Calculated properties

| Compound | Space group | System | Method | Remark | Result |
|---|---|---|---|---|---|
| ferroelectric LiTaO3 | No. 161 | - | AM05 | - | energy relative to the Cmcm structure -173.1 meV/atom |
| CsCl-type IrGa | Pm-3m | - | MS0 | - | energy relative to the Pnma structure -108.3 meV/atom |
| 36H-SiC | No. 156 | under biaxial strain of -0.5% in the (0001) plane | PET-OMAD-S+D3(BJ) (machine-learned potential) | - | energy relative to the unstrained cell 0.945 meV/atom; mean in-plane stress, positive in tension -3.005 GPa |
| Pd2CoNi4 | No. 44 | lattice parameters set to Fe2CoNi4 values | HSE12s | - | calculated band gap 0.0 eV |
| Pd4Au5 | No. 139 | - | SevenNet-0 (machine-learned potential) | - | shear modulus (Hill average) 26.60 GPa; Young's modulus (Hill average) 75.15 GPa; elastic constant C11 177.5 GPa; elastic constant C12 115.6 GPa; elastic constant C13 134.4 GPa; elastic constant C33 167.4 GPa |
| Au2GaPb2 | No. 36 | uniaxially strained by -2.25% along [100], zero transverse strain | DFT-PBEsol | - | density of states within about 0.2 eV of the Fermi level 0.323 states/eV per atom; energy relative to the unstrained cell 3.653 meV/atom; uniaxial stress, positive in tension -2.066 GPa |
| Cs2AlGaC4O12 | No. 2 | uniaxially strained by +2% along [100], zero transverse strain | DFT-PBEsol | - | median energy of the optical transitions 11.92 eV; energy relative to the unstrained cell 2.067 meV/atom; uniaxial stress, positive in tension 2.878 GPa |
| Hf4ZrSSe9 | No. 8 | - | B3PW91 | - | calculated smallest direct gap 1.724 eV |
| WCo5 | Cmmm | +1.2% biaxial strain in the (001) plane | DFT (r2SCAN) | - | net moment 0.9 μB per atom |
| rocksalt NpTe | - | - | LDA (VWN) | - | density of states within about 0.2 eV of the Fermi level 4.622 states/eV per atom; mean Fermi velocity 0.740 10⁵ m/s; spin polarisation near the Fermi level 89.95 %; largest spin moment on one atom 3.861 μB |
| MgCu2GeTe4 | No. 38 | - | DFT (r2SCAN) | - | volume 29 Å³ per atom |
| MoCoGe | No. 62 | - | PET-OMat-S (machine-learned potential) | without LO-TO splitting | top optical phonon 313 cm⁻¹ |